compound & symmetry & system & functional & remark & result & measured \\
\hline
Li2B3O4F3 & P212121 & - & r²SCAN+rVV10 & - & modulus of elasticity in shear 19 GPa; Young's modulus (Y) 49 GPa & - \\
Sr3GeO & Pnma & - & r²SCAN+rVV10 & - & formation enthalpy -1.64 eV/atom & - \\
AgMg2GaTe4 & I-42m & - & r²SCAN's bands fitted to HSE06's (with spin-orbit coupling) & - & SOC-included HSE06 gap of the input bands 1.91 eV & - \\
Tm3Ni3Al & Cmcm & - & DFT-r2SCAN & - & formation enthalpy -0.55 eV/atom & - \\
Ca6HfS8 & Fm-3m & - & an optimally tuned hybrid with spin-orbit coupling & - & calculated Eg 4.05 eV & - \\
AuCd3 & Pm-3m & (211) surface & DFT-r2SCAN & - & E_vac − EF 4.11 eV & - \\
La2Bi2O7 & Fd-3m & - & DFT-r2SCAN & - & polarization contrast in reflectance at 633 nm 0 points; average interband ε2 from 800 to 2500 nm 0.3; spectrally averaged (700–1350 nm) volume-normalised absorption of a small nanosphere in water 0.77 μm² per μm³; spectrally averaged (400–700 nm) volume-normalised absorption of a small nanosphere in water 4.4 μm² per μm³ & - \\
Ta8B11 & Imm2 & (123) surface & DFT-r2SCAN & - & γ_surf 2.99 J/m2 & - \\
HfZr4N5 & I4/m & - & the Boltzmann equation for a metal (r²SCAN, scaled by Ziman's formula, with PBEsol's spin-orbit correction) & - & phonon contribution to the resistivity at 77 K from Ziman's formula with the r2SCAN functional and any spin-orbit coupling (SOC) correction 1.79 micro-ohm cm & - \\
Mg2SnSiN4 & I-42m & - & r²SCAN, from the elastic constants & - & longitudinal sound velocity vl (polycrystalline average) 8.04 km s⁻¹; polycrystalline shear wave velocity vs 4.48 km s⁻¹; Debye temperature θD calculated from elastic constants 638 K & - \\
MgHgO2 & R-3m & - & HSE06, on the structure from r²SCAN, of the electrons alone, at long wavelengths & - & HSE06 refractive index 2.126; birefringence Δn calculated with HSE06 0.234 & - \\
CaBr4 & C2/m & - & DFT-r2SCAN & - & mean atomic volume 35.4 Å³/atom & - \\
germanium(II) fluoride & P212121 & - & DFT-r2SCAN & - & formation enthalpy -2.18 eV/atom & formation enthalpy = -157.35 kcal/mol (298 K) \\
MgHfN2 & R-3m & temperature: 300 & Boltzmann equation in r²SCAN+rVV10 & - & average κ_lat (r2SCAN+vdW, 300 K) 20.1 W/(m K); 300 K lattice thermal conductivity (LTC) in the lowest-κ direction from r2SCAN Boltzmann transport calculations 13.50 W/(m K); lattice thermal conductivity anisotropy ratio κ_max/κ_min at 300 K (BTE, r2SCAN) 1.73; r2SCAN BTE mode-averaged phonon linewidth normalized by frequency at 300 K 1.80 %; fractional contribution of intermode tunnelling to κph at T = 300 K from the phonon Boltzmann equation in r2SCAN 1.00 % & - \\
MnFe2Cl8 & C2/m & - & r²SCAN+U+rVV10 & with a line 85% as strong at 220 cm⁻¹ & strongest IR peak wavenumber 365 cm-1 & - \\
LiCaN & Pnma & - & AMSET without the carriers' screening of phonons (r²SCAN's bands fitted to HSE06's, with spin-orbit coupling) & - & AMSET-calculated hole mobility μh at 900 K 0.0 cm² V⁻¹ s⁻¹; p-type PF_max (AMSET, 900 K) 3.2 μW/(cm K²); p-type Seebeck coefficient S (10¹⁹ cm⁻³, 900 K, AMSET) 644 μV K⁻¹; figure of merit zT at 900 K and optimal hole doping, using an assumed value of κl 0.27; hole drift mobility along the second-best axis at T = 900 K from AMSET 0.0 cm² V⁻¹ s⁻¹; intrinsic hole–polar-phonon scattering rate at 900 K 771.6 per ps & - \\